| formula | symmetry | method | calculated electronic band gap [eV] |
|---|---|---|---|
| Hg2CdSTe2 | Cm, No. 8 | HSE06 | 0.36 |